crystal; space group; system; theory; result
Fe2SbTe3; P21, monoclinic; -; DFT-r2SCAN; magnetic moment 0.00 μB per atom
sodium strontium iodide NaSr2I5; Pbam, orthorhombic; -; HSE06+D3; formation energy -1.78 eV per atom
Sc-Co-Ga compound Sc2Co3Ga; P63/mmc, hexagonal; -; DFT-PBEsol; bulk modulus 157 GPa
copper germanide Cu7Ge; Fm-3m, cubic; (111) slab; the study of adsorption in HSE06 (starting from r²SCAN's structures); "adsorption energy of H by HSE06 -0.66 eV; adsorption energy of S by HSE06 -1.16 eV; adsorption energy of H less that of S by HSE06 0.51 eV"